r2SCAN gives Co2Zn2Ge (space group P4/mbm) a magnetic moment of 0.0 μB per atom.
r2SCAN gives cubic YAgZn₂ (space group Fm3̄m) an interband ε2 (3 eV) of 9.9 and an interband ε2 (5 eV) of 7.1.
r2SCAN gives tetragonal Nb₂FePd (space group P4/mmm) a permittivity at 633 nm (ε1) of -4.6 and a permittivity at 633 nm (ε2) of 22.
r2SCAN predicts that monoclinic Ba₂Sr₂Ga₃ (space group C2/m) has a reflectance (450 nm) of 50 %, a reflectance (550 nm) of 56 %, a reflectance (633 nm) of 57 % and a reflectance (650 nm) of 57 %.